Computed values

Crystal & Symmetry & System & Functional & Remark & Result \\
\hline
excess fluorine atom in a-Ta₅₀N₃₂O₁₈ & - & mean of the supercells, without zero-point correction & PBEsol on rescaled r2SCAN geometries & not checked against measurements; a site's energy may be too low, if the glass itself settled; a cell of the glass isn't fully settled; the settled glass's own saddles weren't calculated, which makes the barrier unsure; a most stable site has a host atom moved to another place, and a lower one may have been missed; for H in metallic glasses such barriers are mostly above the measured ones; a learned potential made the glass & activation energy for diffusion Q_d 3.11 eV \\
orthorhombic PbZrO₃ & Pbam & niobium substituting for lead, 4h site, CN = 8 (O), d_avg = 2.73 Å & DFT-HSE06 & less sure for a partly filled d or f shell; an unsure finite-size correction; the host's gap is unsure & transition level ε(+/5-) measured from the VBM 3.54 eV; transition level ε(+/5-) measured down from the CBM 0.39 eV \\
a-Ga-Zn-O (cation ratio Ga:Zn = 1:5) & - & Zn atom (bonded to 4 O at 1.89 to 2.11 Å) (the 2nd highest in coupling of 3 such), undefected host, quenched structure no. 3 & r2SCAN with semicore states & such values missed their lab check; a learned potential made the glass & ⁶⁷Zn C_Q -21.3 MHz \\
hexagonal V₂AlC & P6₃/mmc & Cl trapped at a vacancy of V, Cl coordinated by 3 V, one Al displaced from its lattice site onto the V sublattice & DFT-r2SCAN & rough, from a coarse k-mesh & V_rel 7.3 Å³ \\
amorphous 1:3:6 indium-gallium-zinc oxide & - & O atom (bonded to 1 Ga and 2 Zn; to 1 In, 1 Ga and 2 Zn without the defect; 3.07 Å from the defect) at an O vacancy holding one H (charge +1; as H on metal; the missing O was bonded to 1 In, 1 Ga and 2 Zn; nearest metals Zn at 1.9 Å, Zn at 2.0 Å, Ga at 2.4 Å, In at 2.4 Å and Zn at 2.9 Å) & HSE06 on r2SCAN geometries & such values missed their lab check; a learned potential made the glass & ¹⁷O quadrupole coupling constant (C_Q) 5.30 MHz \\
reactant complex of the gas-phase ligand exchange Ir(EtCp)(cod) + AlH3 → IrH(cod) + AlH2(EtCp) & - & singlet; cod: 1,5-cyclooctadiene & ωB97M-V//ωB97X-D3(BJ) & not checked against measurements & enthalpy relative to the separated reactants at 298 K -66.1 kJ/mol \\
gas-phase formation of GeH₃OOH and H₂ from GeH₄ and H₂O₂ by protonolysis & - & - & transition-state theory with Eckart tunneling on ωB97M-V//ωB97X-D3(BJ) & this method missed its lab check on rates & log10 k at 100 °C (high-pressure limit, k in cm³ molecule⁻¹ s⁻¹) -37.1; log10 k at 200 °C (high-pressure limit, k in cm³ molecule⁻¹ s⁻¹) -32.0; log10 k at 300 °C (high-pressure limit, k in cm³ molecule⁻¹ s⁻¹) -28.5; log10 k at 400 °C (high-pressure limit, k in cm³ molecule⁻¹ s⁻¹) -26.1 \\
LiNbO3-type LiTaO₃ & - & indium substituting for tantalum & DFT-HSE06 & - & In dopant offset from the lattice site at q = +2 0.29 Å \\